Crystal, Symmetry, Theory, Remark, Result
K2LiCrCl6, P-3m1, DFT-HSE06, -, calculated least direct gap 4.18 eV
BaCu2Se6Te2, P-1, DFT-HSE06, -, calculated least direct gap 0.56 eV; calculated band gap with spin-orbit coupling 0.41 eV; calculated least direct gap with spin-orbit coupling 0.57 eV
ordered GeSe1.5S0.5, Cm, r2SCAN+rVV10, -, calculated least direct gap 1.48 eV
GdPuO4, I41/amd, DFT-r2SCAN, -, calculated least direct gap 0.44 eV; calculated band gap with spin-orbit coupling 0.51 eV
C10H10CdCl4N2, C2/c, DFT-HSE06, -, calculated least direct gap 2.97 eV; calculated band gap with spin-orbit coupling 2.93 eV
Nd(HCO2)3, R3m, DFT-HSE06, 4f levels left out, calculated least direct gap 6.04 eV
Br8CsFe2Tl, P-1, DFT-HSE06, -, calculated least direct gap 2.97 eV; calculated band gap with spin-orbit coupling 2.87 eV
F6LiMoPb, P-31c, DFT-HSE06, -, calculated least direct gap 3.91 eV
AgTe2S4, C2/m, DFT-HSE06, -, calculated least direct gap 0.62 eV; calculated band gap with spin-orbit coupling 0.18 eV; calculated least direct gap with spin-orbit coupling 0.60 eV
Cr2MgO10P2, P1, r2SCAN+U, -, calculated least direct gap 0.29 eV
FeNbO6Ti, P4_2nm, DFT-HSE06, -, calculated least direct gap 3.36 eV
Ba2TiS4, P21/m, DFT-HSE06, -, calculated least direct gap 3.32 eV; calculated band gap with spin-orbit coupling 3.30 eV
BaO8P2Zn2, R-3, DFT-r2SCAN, -, calculated least direct gap 4.89 eV
ClNd3O8Si2, C2/c, DFT-HSE06, 4f levels left out, calculated least direct gap 6.85 eV
GeLiNiSc, F-43m, DFT-r2SCAN, -, calculated least direct gap 1.14 eV
Pb2Fe(CN)6, P-3, r2SCAN+rVV10, -, calculated least direct gap 3.74 eV; calculated band gap with spin-orbit coupling 3.26 eV
Li2PuMo2O10, P-1, DFT-HSE06, -, calculated least direct gap 3.44 eV
Np3CmO8, R-3m, DFT-HSE06, -, calculated least direct gap 1.69 eV
CoF5Pu, C2/c, DFT-HSE06, -, calculated least direct gap 3.88 eV
C26H32N8O6S2, P-1, DFT-HSE06, -, calculated least direct gap 3.63 eV; calculated band gap with spin-orbit coupling 3.63 eV
AlAuLiY, F-43m, DFT-HSE06, -, calculated least direct gap 1.41 eV; calculated band gap with spin-orbit coupling 0.45 eV; calculated least direct gap with spin-orbit coupling 1.36 eV
O12Pu3TeTl2, P-1, r2SCAN+U, -, calculated least direct gap 0.72 eV; calculated band gap with spin-orbit coupling 0.65 eV
BaBr6In2, R3, DFT-HSE06, -, calculated least direct gap 3.53 eV; calculated band gap with spin-orbit coupling 2.86 eV
AcCsO3Pt, C2/m, DFT-HSE06, -, calculated least direct gap 2.45 eV; calculated band gap with spin-orbit coupling 2.11 eV; calculated least direct gap with spin-orbit coupling 2.37 eV